First-principles data

bare TiN(100), reaction Ru(EtCp)(NC4H4) → C11H12NRu* + H* (by C-H scission, on the surface's metal atoms; Ru(EtCp)(NC4H4) = (ethylcyclopentadienyl)(pyrrolyl)ruthenium) at a full inhibitor layer of acetylacetone (enol) (bound by Hacac → C5H7O2* + ½ H2; 3.4 per nm²), 1.78 nm² cell, gas at 10 Pa | transition-state theory on rev-vdW-DF2//r2SCAN+rVV10 (remark: not checked against measurements; from a constrained structure, not a true saddle; with estimated vibrations) | decadic logarithm of the reaction probability per incident molecule at 250 °C: -48.0